Calculated properties

Q: What does HSE06 hybrid DFT give for the sulfur–vacancy complex (S(N)–V(Al)) in AlN (aluminium nitride) (μ_tot(q = +1) = 3 μB, μ_tot(q = 0) = 2 μB) (remark: the spin is unsure)?
A: The (0/+) charge transition level above the VBM is 1.58 eV and the (0/+) charge transition level below the CBM is 4.01 eV.

Task: estimate the rev-vdW-DF2 result for Al(CH3)3 adsorbed on Mo(321) precovered with 3.0 (CH3)3CN per nm² (1.67 nm² cell) (remark: it may split as it lands; the layer has a lower arrangement that the search missed; the search may have missed a lower arrangement of the layer).
Answer: q_Bader(ads) -0.16 e, work function change upon adsorption, ΔΦ 0.09 eV and ω_max of the adsorbate (harmonic) 3039 cm-1

Task: estimate the RPBE//rev-vdW-DF2 result for the bond-breaking step Ir(CH2CHCH2)3* → Ir(CH2CHCH2)2(CH2CCH2)* + hydrogen adatom on iridium (111) with a preadsorbed CH2CHCH2 density of 1.9 nm⁻² (cell cross-section 1.61 nm^2) (remark: the reactant is unbound in this method, so this means little).
Answer: activation energy from the adsorbed reactant 0.47 eV

Q: What does r2SCAN on HSE06 geometries give for the aluminum–nitrogen complex (Al(Ge)–N(O)) in α-quartz germanium(IV) oxide (charge 0, spin 1, about C1 symmetry, nucleus: N with 1 Ge at 1.88 Å and 1 Al at 1.97 Å, part of the defect and with the most spin) (remark: in a test radical the isotropic part was over 25% off the all-electron value)?
A: The isotropic hyperfine parameter A_iso of ¹⁴N is 50.4 MHz and the ¹⁴N anisotropic hyperfine constant b (A∥ = a + 2b) is -21.8 MHz.

Q: What does rev-vdW-DF2 give for AlH3(N(CH3)3) adsorbed on Al-terminated θ-CuAl2(001) precovered with 1.1 iPr-amd per nm² (1.83 nm² cell, iPr-amd: N,N'-diisopropylacetamidinate)?
A: The q_Bader(ads) is -0.77 e, the work function change upon adsorption, ΔΦ is -0.46 eV and the ω_max of the adsorbate (harmonic) is 3047 cm-1.

Task: estimate the r2SCAN+rVV10//rev-vdW-DF2 result for the loss of one H atom from adsorbed CHCCC to the Al/Ru-terminated RuAl(110) surface, leaving CCCC* and H* (remark: not checked against measurements; the slab's lower magnetic state isn't used).
Answer: ΔE of reaction with adsorbates at infinite separation -0.16 eV

Task: estimate the r2SCAN meta-GGA result for a free-standing 0.7 nm thick (112) film of Al3Hf (I4/mmm) (D022 structure, 3 atomic layers, 300 K, current along [11-1]) (remark: not checked against measurements).
Answer: ballistic-limit G/W 3.91 G₀/nm, ballistic conductance per unit cross-sectional area 0.430 ×10¹⁵ S/m², area-normalized ballistic conductance relative to bulk 0.886 and fraction of bulk conductivity at the same constant scattering time 0.469

Task: estimate the HISS + one-dimensional multiphonon theory with HSE06 coupling result for the scandium–nitrogen complex (Sc(Ga)–N(i)) in GaN (gallium mononitride) (μ_tot(q = +2) = 1 μB, μ_tot(q = +1) = 2 μB) (remark: the carrier changes its orbital on the way; from an extrapolated curve; such values missed their lab check badly, and real capture can be far faster).
Answer: σp(T = 300 K) for direct multiphonon capture of a hole at a defect of charge +1 1.5e-17 cm²

Q: What does r2SCAN+rVV10 give for one N2 molecule in SnO2 glass (at one cell's bottleneck, in a ring of 6 Sn and 6 O atoms, centred 1.28 Å from the nearest atom of the undisturbed glass, closest contact N to O 2.17 Å) (remark: a learned potential made the glass; bonds of the glass change; for the intact gas, which may also react with the glass; a lower path may be missing)?
A: The jump length across the barrier is 2.6 Å, the max. net displacement of a matrix atom in the diffusion jump is 2.0 Å, the diffusion barrier of that individual hop from its less stable site, with coarser settings is 0.86 eV and the single-hop migration barrier from the deeper site (coarser settings) is 2.30 eV.

Task: estimate the DFT (PBEsol) result for Zn0.67Mg0.33O, layered hexagonal, buckling suppressed by constraint, Sr dopant on 16.7% of cation sites (fully relaxed Zn24Mg16Sr8O48 supercell, one special quasi-random structure) (remark: the same calculation in HSE06 missed its lab check).
Answer: calculated E_gap (counting any defect levels) 1.6 eV

Task: estimate the r2SCAN ΔSCF result for the strontium–vacancy complex (Sr(Zr)–V(O)) in m-zirconium(IV) oxide (charge 0, on the O site with 3 Zr at 2.05 to 2.16 Å, atom: Zr with 6 O at 2.04 to 2.16 Å, 2.3 Å from the defect) (remark: such values missed their lab check, which had only other elements).
Answer: Zr 3d XPS chemical shift relative to the defect-free host 0.22 eV, initial-state contribution to the Zr 3d core-level shift relative to the perfect crystal 0.20 eV and final-state term of the Zr 3d CLS (referenced to the defect-free bulk) 0.02 eV

Q: What does r2SCAN ΔSCF give for the magnesium–phosphorus complex (Mg(Si)–P(C)) in 4H-carborundum (4H polytype, charge -1, on the C site with 4 Si at 1.89 Å and the Si site with 4 C at 1.88 to 1.89 Å, atom: Si with 3 C at 1.86 to 1.88 Å and 1 P at 2.12 Å, 2.1 Å from the defect) (remark: such values missed their lab check; the frozen core may make Si's shifts 10 to 20% too large)?
A: The Si 2p XPS chemical shift vs. the equivalent site in the defect-free crystal is -0.47 eV, the ΔEB(Si 2p) relative to the perfect-crystal Si site average is -0.46 eV, the initial-state contribution to the Si 2p core-level shift relative to the same site in the perfect crystal is -0.39 eV and the core-hole screening component of the silicon 2p XPS chemical shift vs. the same crystallographic site in the defect-free crystal is -0.08 eV.

Task: estimate the PBEsol (partly with r2SCAN force constants) + T-matrix and Boltzmann transport result for Gd on Zn's site in ZnInGaO4 (R3m) (ordered model, charge +1, no free-carrier scattering, 1e20 defects/cm³, averaged over directions) (remark: the same calculation in r2SCAN missed its lab check on dopants that give free carriers; the defect's scattering is probably a little low; the real, disordered material conducts heat much less well).
Answer: LTC at 300 K with the defect modelled solely by changes in interatomic force constants 18.5 W m⁻¹ K⁻¹

Task: estimate the B3LYP-D4/C-PCM with no outer waters result for [Te(C6H6O7)(OH)2(H2O)] (solvent: water) (distorted octahedral, singlet, ligand bound by 1 alcohol O and 2 carboxyl O, protonated at carboxyl O ×2; ligand, in any protonation state: citrate).
Answer: Te–ligand alcohol O bond length 2.016 Å, shortest Te–O(carboxyl) bond length 2.269 Å, largest distance from Te to a coordinated carboxyl O atom 2.829 Å, minimum tellurium–oxygen bond length to an OH ligand 1.965 Å, Te–OH bond length (max) 1.990 Å and Te–OH₂ distance 2.697 Å

Task: estimate the r2SCAN molecular dynamics result for the recoil ejection of HfCl from the surface of amorphous HfO2 initially with 6.7 OH per nm², after 6.7 per nm² of the OH were replaced with Cl (15.26 eV recoil of HfCl as a whole along the outward surface normal, 2 Hf-O and 3 Hf-Cl bonds to the surface, Hf 2.37 Å below the highest atom, 1.19 nm² cell, 0 K, single trajectory, departing fragment = kicked atoms plus any ligands still attached, minus any atoms that broke away) (remark: a learned potential made the glass).
Answer: magnetic moment within the departing fragment's atomic spheres at 158.71 fs 0.00 Bohr magnetons, magnetic moment within the departing fragment's atomic spheres at 197.01 fs 0.00 Bohr magnetons and magnetic moment within the departing fragment's atomic spheres at 240.72 fs 0.00 Bohr magnetons

Q: What does rev-vdW-DF2 give for H2* on NH-precovered Ru(0001), 9.8 NH nm⁻² (cell cross-section 1.02 nm^2) (remark: this method missed its lab check on clean surfaces; it may split as it lands; it binds differently on the clean surface)?
A: The adsorption energy penalty vs. the clean surface (positive = weaker binding) is 0.42 eV.

Task: estimate the rev-vdW-DF2 result for the dissociation of adsorbed CH3C(C)NH2 into adsorbed CH3C(C)NH and H on Pt(111).
Answer: N-H bond length in the transition state (breaking bond) 2.44 Å, magnitude of the TS imaginary frequency with the slab atoms held fixed 461 cm-1, q_Bader(ads) at the TS -0.07 e and ZPE correction to the forward barrier -0.19 eV

Q: What does ωB97X-D3(BJ) give for gaseous Ni(CO)3(PMe3)⁻ (doublet, in loosely held pieces, anion of: tricarbonyl(trimethylphosphine)nickel) (remark: the ion is at best metastable)?
A: The zero-point vibrational energy (ZPVE) is 3.733 eV.

Task: estimate the DFT (PBEsol) result for an anatase-type TiO2–SnO2 superlattice with (100) stacking (2 and 2 cation planes in turn, stress-free, space group Pmna) (remark: not checked against measurements).
Answer: softest optical mode frequency at Γ (48 atoms per cell, LO-TO splitting not included) 42 cm-1 and max. optical phonon freq. at Γ (48-atom cell, no NAC) 794 cm-1

Task: estimate the transition-state theory with Eckart tunneling on PBE0-D3(BJ)//ωB97X-D3(BJ) result for the gas-phase reaction WCl5 + Si(NH2)(OSiH3)3 → W(NHSi(OSiH3)3)Cl4 + HCl (second reactant: a molecular model of an amino group on oxide; surface modeled: silicon oxynitride) (remark: not checked against measurements; strong spin-orbit coupling is left out).
Answer: log₁₀ of the rate coefficient in cm³ molecule⁻¹ s⁻¹ at 100 °C in the high-pressure limit -16.6, log₁₀ of the rate coefficient in cm³ molecule⁻¹ s⁻¹ at 200 °C in the high-pressure limit -16.6, log₁₀ of the rate coefficient in cm³ molecule⁻¹ s⁻¹ at 300 °C in the high-pressure limit -16.6 and log₁₀ of the rate coefficient in cm³ molecule⁻¹ s⁻¹ at 400 °C in the high-pressure limit -16.6

Task: estimate the PBEsol on r2SCAN geometries result for dissolved Rh in NiSi2 (Fm-3m) (rich limits set by the pure elements or spontaneous vacancies, ignoring other compounds) (remark: the same calculation in r2SCAN missed its lab check; this route is in doubt).
Answer: equilibrium activation energy for diffusion by the Ni vacancy mechanism, relative to its most stable site (Ni-rich limit) 7.23 eV and activation energy for Ni-vacancy-mediated diffusion at equilibrium under Si-rich conditions, referenced to the most stable site 4.84 eV

Q: What does LAK on r2SCAN geometries give for an O atom (bonded to 3 In; 2.69 Å from the defect) at interstitial H (charge +1; as a hydroxyl; nearest metals In at 2.4 Å, In at 2.6 Å, In at 2.7 Å, In at 2.8 Å and In at 3.1 Å) in non-crystalline In–Ga–Zn oxide with [In]:[Ga]:[Zn] = 10:1:1 (remark: such values missed their lab check; a learned potential made the glass)?
A: The C_Q (e²qQ/h) of ¹⁷O is 3.91 MHz.

Q: What does r2SCAN+rVV10 give for initially bare wurtzite ZnO(10-10), after adsorbing 6.0 H per nm² (1.34 nm² cell)?
A: The vacuum-referenced VBM of the slab's upper half is -6.65 eV and the CBM of the slab's upper half vs. vacuum is -4.96 eV.

Task: estimate the r2SCAN+rVV10 result for Ca-Zr co-doped wurtzite AlN with 16.7% Ca and 16.7% Zr on the cation sites (Al32Ca8Zr8N48 SQS (one configuration), (0001) film strained biaxially by -1%, homogeneous +P to -P or reverse switching through the layered hexagonal structure) (remark: this method missed its lab check; real films switch at far lower fields).
Answer: forward-switching intrinsic Ec, from the steepest gradient of the energy–polarization path 30.3 MV/cm and intrinsic Ec from the steepest slope of the path (backward) 34.3 MV/cm

Task: estimate the LAK on r2SCAN+rVV10 geometries result for 2H-WS2:Fe (P63/mmc, [Fe] = 7.7×10²⁰ cm⁻³, 4.17% of W sites) (bulk layered compound, periodically repeated neutral dopant, undoped r2SCAN+rVV10 lattice parameters, site symmetry -6m2, scalar-relativistic) (remark: not checked against measurements; another form is close in energy, and other methods may prefer it).
Answer: energy of the conduction valley at 0.25 of the way from K to H relative to the band edge in the undoped host 0.164 eV

Task: estimate the r2SCAN meta-GGA result for B1-phase Al0.67Sc0.33N with Zn occupying 2.08% and Si occupying 2.08% of cation sites (fully relaxed Al30Sc16SiZnN48 supercell, one special quasi-random structure) (remark: the same calculation in r2SCAN+rVV10 missed its lab check).
Answer: total energy relative to the wurtzite structure 169.1 meV per formula unit

Q: What does PBEsol ΔSCF on r2SCAN geometries give for the gallium–hydrogen complex (Ga(As)–H(i)) in GaAs (gallium monoarsenide) (charge -1, atom: As with 4 Ga at 2.42 to 2.45 Å, 3.9 Å from the defect) (remark: such values missed their lab check; one k-point can split like atoms by about 0.3 eV)?
A: The As 3d XPS chemical shift relative to the defect-free host is -0.34 eV.

Q: What does transition-state theory on r2SCAN+rVV10 give for an isolated Hf adatom on Cu(111) (remark: this method missed its lab check on barriers; the prefactor is assumed, and may be tenfold off; only a scale, as the barrier is under 3 kT)?
A: The k_hop per path along the easiest direction (T = 25 °C) is 1.7e+12 s⁻¹, the k_hop per path along the easiest direction (T = 100 °C) is 2.7e+12 s⁻¹, the k_hop per path along the easiest direction (T = 250 °C) is 5.1e+12 s⁻¹ and the k_hop per path along the easiest direction (T = 400 °C) is 7.8e+12 s⁻¹.

Q: What does harmonic transition-state theory on r2SCAN+rVV10//rev-vdW-DF2 give for Si3H8(ads) → SiH3SiH2(ads) + SiH3(ads) on Si-terminated MoSi2(112) (tetragonal phase) precovered with 1.8×10¹⁴ C6H6 per cm² (cell cross-section 1.65 nm^2) (remark: the same calculation in rev-vdW-DF2 missed its lab check on clean surfaces' barriers; only an estimate, as no saddle converged)?
A: The log10 of the rate constant of the forward reaction in s⁻¹ at 200 °C is 2.3, the log10 of the rate constant of the forward reaction in s⁻¹ at 300 °C is 3.9, the log10 of the rate constant of the forward reaction in s⁻¹ at 400 °C is 5.0 and the common logarithm of the reaction probability per surface collision from the gas phase at 300 °C, layer blocking not included is -7.2.

Q: What does r2SCAN meta-GGA give for an O atom (bonded to 3 In and 1 Ga; 3.00 Å from the defect) at an O vacancy holding one H (charge +1; as H on metal; the missing O was bonded to 4 In; nearest metals In at 2.2 Å, In at 2.4 Å, In at 2.6 Å, In at 2.7 Å and Ga at 2.9 Å) in amorphous In-Ga-O with In:Ga = 3:1 (remark: such values missed their lab check; a learned potential made the glass)?
A: The C_Q (e²qQ/h) of ¹⁷O is 1.76 MHz and the quadrupolar asymmetry is 0.65.

Q: What does transition-state theory on r2SCAN+rVV10 give for a single Nb adatom on Al(100) (remark: this method missed its lab check on barriers; the adatom is metastable, as it's lower once it enters or rearranges the surface; functionals disagree on its spin; the prefactor is assumed, and may be tenfold off)?
A: The kex per path, adatom ↔ surface atom (T = 25 °C) is 2.7e+08 s⁻¹, the kex per path, adatom ↔ surface atom (T = 100 °C) is 2.5e+09 s⁻¹, the kex per path, adatom ↔ surface atom (T = 250 °C) is 3.6e+10 s⁻¹ and the kex per path, adatom ↔ surface atom (T = 400 °C) is 1.6e+11 s⁻¹.

Q: What does rev-vdW-DF2 with HSE06 band edges give for nickel on the magnesium site in ordered Mg0.125Zn0.875Se (F-43m, no. 216) (ordered compound, μi set to the pure elements) (remark: not checked against measurements)?
A: The midgap formation energy is 2.83 eV and the defect charge state q (EF at midgap) is 0.00 e.